DFT results

compound & functional & peak electron-impact total ionization cross section (TICS) [Å²] \\
\hline
gaseous pyrrole & binary-encounter-Bethe (BEB) theory on Hartree-Fock orbitals with an ωB97M-V threshold & 10.9 \\